{"formula": "HN(CH3)2 adsorbed on the Al-terminated NiAl(100) surface", "xc": "detailed balance with unit sticking on RPBE//rev-vdW-DF2", "remark": "the same calculation in rev-vdW-DF2 missed its lab check on binding energies", "log₁₀ of the desorption rate coefficient in s⁻¹ at 200 °C": 10.4, "log₁₀ of the desorption rate coefficient in s⁻¹ at 300 °C": 11.5, "log₁₀ of the desorption rate coefficient in s⁻¹ at 400 °C": 12.3}